DFT results

Q: What does r2SCAN+rVV10 give for α-PbO2-type TiO2 with 1 Gd and 1 Ta both substituting for Ti per 16 formula units (lowest arrangement found, stress-free, space group P1) (remark: not checked against measurements; the α-PbO2-type cell is partly reconstructed; the α-PbO2-type cell's phonons weren't tested)?
A: The mean bond distance around Ti is 1.939 Å, the Ti effective coordination number is 5.4, the mean bond distance around Ta is 1.982 Å, the Ta effective coordination number is 5.6, the mean bond distance around Gd is 2.228 Å and the Gd effective coordination number is 5.9.

Task: estimate the r2SCAN+rVV10 result for (La, P) co-doped anatase TiO2 (1 La_Ti + 1 P_Ti in 16 f.u.) (lowest arrangement found, stress-free, space group P1) (remark: not checked against measurements).
Answer: mean bond distance around Ti 1.936 Å, min. Ti bond length 1.724 Å, Ti effective coordination number 5.6, max. Ti displacement from ideal site 0.35 Å, mean bond distance around La 2.309 Å and min. La bond length 2.217 Å